Calculated properties

Calculations on Ir2RhTi3 (P4/mmm, no. 123) with r2SCAN yield a principal component of the electric field gradient at the rhodium site of 5.98 ×10²¹ V/m² and an EFG asymmetry parameter η at the Rh site of 0.00.
Calculations on HfP2S2Zr (Imm2, no. 44) with r2SCAN yield a Hf 5d orbital occupancy per atom of 2.8, a Zr 4d orbital occupancy per atom of 2.8, a P 3p orbital occupancy per atom of 3.6, a barycentre of the filled part of the P 3p band referenced to the Fermi energy of -3.07 eV, a S 3p orbital occupancy per atom of 4.6 and a barycentre of the filled part of the S 3p band referenced to the Fermi energy of -3.41 eV.
Calculations on CoCuLi2O8P2 (P21/m, no. 11) with r2SCAN+U yield a principal component of the electric field gradient at the copper site of 20.5 ×10²¹ V/m², an EFG asymmetry parameter η at the Cu site of 0.52, an absolute value of eQV_zz/h at the copper nucleus of 109 MHz, a highest ν_NQR(Cu) of 56.9 MHz, a principal component of the electric field gradient at the cobalt site of 10.4 ×10²¹ V/m² and an EFG asymmetry parameter η at the Co site of 0.51.
Calculations on Mg3TaRh4 (Pmmm) with r2SCAN yield a L* (CIELAB colour) of 78, an a* of 0.00, a color parameter b* of 3 and a chroma C* of 3.
Calculations on Ca4Ga2Sn5 (P2/m, no. 10) with r2SCAN yield a Ga 4s orbital occupancy per atom of 1.2, a barycentre of the filled part of the Ga 4s band referenced to the Fermi energy of -7.00 eV, a Ga 4p orbital occupancy per atom of 2.7, a barycentre of the filled part of the Ga 4p band referenced to the Fermi energy of -2.88 eV, a Sn 5s orbital occupancy per atom of 1.5 and a barycentre of the filled part of the Sn 5s band referenced to the Fermi energy of -7.25 eV.
With r2SCAN+SOC, we obtain for CH5N5O (Fdd2) a bandgap (r2SCAN, SOC included) of 4.12 eV.
With r2SCAN+rVV10, we obtain for C15H19NO4 (P-1) an average Bader volume per C atom of 8.4 Å3, an average Bader volume per H atom of 5.9 Å3, an average Bader volume per O atom of 16.3 Å3 and an average Bader volume per N atom of 13.2 Å3.
Calculations on B14MgMn (Imma, no. 74) with r2SCAN yield an absolute value of eQV_zz/h at the manganese nucleus of 72.0 MHz and a highest ν_NQR(Mn) of 19.4 MHz.
Calculations on Tl2Ra3O6 (I4/mmm) with r2SCAN yield a real part ε1 of the complex permittivity for 633 nm light of 5.0 and an optical dielectric constant (imaginary part, 633 nm) of 2.4.
Calculations on Ag2Cl6CuPd (P1, no. 1) with r2SCAN+U+rVV10 yield a theoretical energy gap of 0.5 eV.
With r2SCAN, we obtain for Ge2Hf5Sb2 (Cmce, no. 64) a mean atomic volume of 21 Å³/atom.
Calculations on CuFeSc2 (Fm-3m, no. 225) with r2SCAN yield an average QTAIM charge of Sc of 1.42 e, an average QTAIM charge of Fe of -1.41 e and an average QTAIM charge of Cu of -1.43 e.
Calculations on LaMg7Ni5 (Imm2, no. 44) with r2SCAN yield a principal component of the electric field gradient at the lanthanum site of -1.17 ×10²¹ V/m², an EFG asymmetry parameter η at the La site of 0.33, an absolute value of eQV_zz/h at the lanthanum nucleus of 5.82 MHz and a highest ν_NQR(La) of 1.23 MHz.
Calculations on Ga2Mo2Ti (P4/mbm, no. 127) with r2SCAN yield a Ga 4p orbital occupancy per atom of 2.3 and a barycentre of the filled part of the Ga 4p band referenced to the Fermi energy of -3.45 eV.
Calculations on perovskite BaO3Sn with r2SCAN yield an average Bader volume per Ba atom of 21.6 Å3, an average Bader volume per Sn atom of 9.5 Å3 and an average Bader volume per O atom of 13.1 Å3.
Calculations on AgF11Ir2 (I4/mcm, no. 140) with r2SCAN yield an energy above hull (E_hull) of 26 meV/atom, an E_coh of 3.50 eV per atom, a density ρ of 5.53 g cm⁻³ and a formation energy with SOC of -1.605 eV per atom.